- H2O2 on 1 ML H-capped Si(111) (one H atop each top Si), molecular adsorption, coverage 0.87 nm⁻²: rev-vdW-DF2//r2SCAN+rVV10 (remark: not checked against measurements; at best metastable, as a reacted form is lower in r2SCAN+rVV10) E_ads (negative for stable adsorption) -0.17 eV
- WF6/m-ZrO2(-111) (clean surface), molecular adsorption, coverage 0.75 nm⁻²: r2SCAN+rVV10 (remark: not checked against measurements; at best metastable, as a reacted form is lower in r2SCAN+rVV10) E_ads (negative for stable adsorption) -2.63 eV
- SiH2(NEt2)2 adsorbed on bare α-quartz SiO2(0001), closed by siloxane bridges, molecular adsorption, coverage 0.70 nm⁻²: ωB97M-V//r2SCAN+rVV10 (remark: not checked against measurements) E_ads (negative for stable adsorption) -0.66 eV
- HBr/β-Si3N4(0001) (clean surface), molecular adsorption, coverage 0.67 nm⁻²: RPBE-D3//r2SCAN+rVV10 (remark: not checked against measurements; the surface is metastable, as it has a lower form; at best metastable, as a reacted form is lower in r2SCAN+rVV10) E_ads (negative for stable adsorption) -0.72 eV
- HCl adsorbed on Al-terminated θ-CuAl2(001): r2SCAN+rVV10//rev-vdW-DF2 (remark: the same calculation in rev-vdW-DF2 missed its lab check; some starts fell apart, so it may be short-lived) adsorption energy (negative values indicate binding) -0.23 eV
- CF2 on a free-standing WS2 monolayer, molecular adsorption, coverage 0.72 nm⁻²: HSE06-D3//r2SCAN+rVV10 (remark: not checked against measurements) E_ads (negative for stable adsorption) -0.19 eV
- Hf(OtBu)4 adsorbed on TiN(111), with a full layer of O in the places of the next N, molecular adsorption, coverage 0.68 nm⁻²: r2SCAN+rVV10 (remark: not checked against measurements; an idealized termination; a bond of the surface opens) E_ads (negative for stable adsorption) -1.51 eV
- H2 adsorbed on Mo(321) with an O precoverage of 10.8 nm⁻², periodic surface cell of 1.11 square nanometres: r2SCAN+rVV10//rev-vdW-DF2 (remark: the same calculation in rev-vdW-DF2 missed its lab check on clean surfaces) adsorption energy (negative values indicate binding) -0.36 eV
- dicobalt hexacarbonyl tert-butylacetylene adsorbed on bare Rh(111), molecular adsorption, coverage 1.01 nm⁻²: rev-vdW-DF2 (remark: the same calculation in r2SCAN+rVV10 missed its lab check; at best metastable, as a reacted form is lower in r2SCAN+rVV10) E_ads (negative for stable adsorption) -4.26 eV
- Ru(EtCp)2 adsorbed on Ru(0001), with a full layer of H in fcc hollows, molecular adsorption, coverage 0.99 nm⁻²: rev-vdW-DF2 (remark: not checked against measurements) E_ads (negative for stable adsorption) -0.84 eV
- acetone adsorbed on fluorinated monoclinic HfO2(-111), with 18.3 F per nm², molecular adsorption, coverage 0.76 nm⁻²: HSE06-D3//r2SCAN+rVV10 (remark: not checked against measurements; the surface is metastable, as it has a lower form; a bond of the surface opens) E_ads (negative for stable adsorption) -1.49 eV
- SiH3I adsorbed on Si-terminated C54-TiSi2(111) precovered with 15.4 Si per nm², 1.36 nm² cell: optB88-vdW//rev-vdW-DF2 (remark: the same calculation in rev-vdW-DF2 missed its lab check on clean surfaces; the layer is metastable) adsorption energy (negative values indicate binding) -0.58 eV
- HexSH adsorbed on W(110), with half a layer of O in threefold hollows (2×1), molecular adsorption, coverage 0.88 nm⁻²: vdW-DF2 (remark: not checked against measurements; at best metastable, as a reacted form is lower in r2SCAN+rVV10) E_ads (negative for stable adsorption) -0.95 eV
- NEtMe2 adsorbed on bare Cu(111), molecular adsorption, coverage 1.14 nm⁻²: vdW-DF2 (remark: the same calculation in r2SCAN+rVV10 missed its lab check) E_ads (negative for stable adsorption) -0.59 eV
- TaCl5 adsorbed on Ge(100)-(2×1), with one Cl on each dimer atom, coverage 0.78 per nm², intact: RPBE-D3//r2SCAN+rVV10 (remark: not checked against measurements) E_ads (negative for stable adsorption) -0.20 eV
- TaCl5 on an initially clean (110) surface of RuAl, molecular adsorption, coverage 1.00 nm⁻²: r2SCAN+rVV10 in VASP (remark: this method missed its lab check; at best metastable, as a reacted form is lower in r2SCAN+rVV10) E_ads (negative for stable adsorption) -3.54 eV
- AlEt3 adsorbed on bare α-Al2O3(0001), molecular adsorption, coverage 0.73 nm⁻²: HSE06-D3//r2SCAN+rVV10 (remark: not checked against measurements; counts from the monomer, though the vapour can be largely dimers; at best metastable, as a reacted form is lower in r2SCAN+rVV10) E_ads (negative for stable adsorption) -3.16 eV
- adsorbed AlHI2 on Al/Ni-terminated NiAl(110): optB88-vdW//rev-vdW-DF2 (remark: the same calculation in rev-vdW-DF2 missed its lab check) adsorption energy (negative values indicate binding) -2.12 eV, formation energy w.r.t. Al(s) + HI(g) + H2(g) -3.75 eV
- Si-terminated IrSi(011) with an adsorbed I atom (axes b < a < c): r2SCAN+rVV10//rev-vdW-DF2 (remark: the same calculation in rev-vdW-DF2 missed its lab check) adsorption energy (negative values indicate binding) -2.67 eV, formation energy referenced to gas-phase HI and H2 -1.58 eV
- iPrOH adsorbed on bare θ-TaN(0001), ending in Ta, molecular adsorption, coverage 1.12 nm⁻²: rev-vdW-DF2 (remark: the same calculation in r2SCAN+rVV10 missed its lab check; the surface is metastable, as it has a lower form; at best metastable, as a reacted form is lower in r2SCAN+rVV10) E_ads (negative for stable adsorption) -1.13 eV
- acetic acid adsorbed on diamond(100)-(2×1), with one H on each dimer atom, molecular adsorption, coverage 0.99 nm⁻²: RPBE-D3//r2SCAN+rVV10 (remark: not checked against measurements) E_ads (negative for stable adsorption) -0.27 eV
- H2O on an initially clean (110) surface of GaP, molecular adsorption, coverage 0.80 nm⁻²: ωB97M-V//r2SCAN+rVV10 (remark: the same calculation in r2SCAN+rVV10 missed its lab check) E_ads (negative for stable adsorption) -1.04 eV
- TiI4 adsorbed on Al-terminated γ-TiAl(110): r2SCAN+rVV10//rev-vdW-DF2 (remark: the same calculation in rev-vdW-DF2 missed its lab check; the energy of spin polarization is rev-vdW-DF2's; an adsorbed state has a lower form, perhaps behind a barrier; the slab's lower magnetic state isn't used) adsorption energy (negative values indicate binding) -0.96 eV, formation energy w.r.t. Ti(s) + HI(g) + H2(g) -5.73 eV
- WCl5 adsorbed on the clean Si-Co-Si-terminated CoSi2(111) surface, molecular adsorption, coverage 0.91 nm⁻²: rev-vdW-DF2 (remark: not checked against measurements; at best metastable, as a reacted form is lower in r2SCAN+rVV10) E_ads (negative for stable adsorption) -2.05 eV